DFT results

r2SCAN meta-GGA gives ZrFeP (Pnma) a magnetic moment per atom of 0.00 Bohr magnetons per atom.